Calculated properties

[r²SCAN] interstitial H in amorphous InGaZnO4 (cooled at 270 K/ps), 168-atom sample no. 7, Fermi level at the conduction band minimum, against ½H2 (remark: a learned potential made the glass; not checked against measurements): defect formation energy at the lowest-energy site, q = +1 = -1.21 eV, defect formation energy at the lowest-energy site (q = -1, only the hydride counted for q = -1) = 0.79 eV
[DD-PBE0] H at an interstitial site in amorphous In-Zn oxide (In:Zn = 1:2 at. ratio), structure 7, 156 atoms per cell, E_F = E_C, μ = ½E(H2) (remark: a learned potential made the glass; not checked against measurements; includes a lasting rearrangement of the glass): most-stable-site formation energy (charge -1, OH plus two adjacent trapped electrons) = -0.22 eV
[DD-PBE0] interstitial hydrogen in amorphous indium gallium zinc oxide (In:Ga:Zn = 4:1:1), structure 4, 174 atoms per cell, E_F = E_C, μ = ½E(H2) (remark: a learned potential made the glass; not checked against measurements; includes a lasting rearrangement of the glass): most-stable-site formation energy (charge -1, OH plus two adjacent trapped electrons) = -0.09 eV
[HSE06 (relaxed in HSE06)] an O vacancy in amorphous In-Ga oxide (In:Ga = 2:1), 180-atom sample no. 1, Fermi level at the conduction band minimum, against ½O2 (remark: a learned potential made the glass; not checked against measurements): defect formation energy at the lowest-energy site, q = +2 = 1.70 eV, defect formation energy at the lowest-energy site, q = 0 = 2.49 eV
[r²SCAN] V_O in a-In-Ga-Zn-O (In:Ga:Zn = 4:2:3), mean over samples, E_F = E_CBM, vs. ½O2 (remark: a learned potential made the glass; not checked against measurements): defect formation energy at the lowest-energy site, q = +2 = 1.73 eV, defect formation energy at the lowest-energy site, q = 0 = 2.63 eV
[HSE06 (relaxed in HSE06)] V_O in a-In-Ga-Zn-O (In:Ga:Zn = 2:1:3), structure 6, 162 atoms per cell, E_F = E_C, μ = ½E(O2) (remark: a learned potential made the glass; not checked against measurements): defect formation energy at the lowest-energy site, q = +2 = 1.70 eV, defect formation energy at the lowest-energy site, q = 0 = 2.53 eV
[HISS] vacant O site in amorphous Ga–Zn oxide (Ga:Zn = 2:1), structure 7, 168 atoms per cell, E_F = E_C, μ = ½E(O2) (remark: a learned potential made the glass; not checked against measurements): defect formation energy at the lowest-energy site, q = 0 = 3.22 eV
[DD-PBE0] vacant O site in amorphous In–Zn oxide (In:Zn = 2:1), structure 8, 168 atoms per cell, E_F = E_C, μ = ½E(O2) (remark: a learned potential made the glass; not checked against measurements): defect formation energy at the lowest-energy site, q = +2 = 1.67 eV, defect formation energy at the lowest-energy site, q = 0 = 2.56 eV
[HSE] vacant O site in amorphous In–Ga oxide (In:Ga = 1:1), structure 2, 180 atoms per cell, E_F = E_C, μ = ½E(O2) (remark: a learned potential made the glass; not checked against measurements; corrected for the glass's own relaxation): defect formation energy at the lowest-energy site, q = +2 = 2.33 eV
[HISS] H at an interstitial site in amorphous Ga-Zn oxide (Ga:Zn = 5:1 at. ratio), structure 2, 174 atoms per cell, E_F = E_C, μ = ½E(H2) (remark: a learned potential made the glass; not checked against measurements; includes a lasting rearrangement of the glass): most-stable-site formation energy (charge -1, OH plus two adjacent trapped electrons) = -0.48 eV